With GGA-PBE, we obtain for WMoN2 in P3m1 (remark: doubtful: it includes the strain energy of another functional's geometry) an energy relative to the P-6m2 order with 12% unlike pairs of -1.522 meV/atom.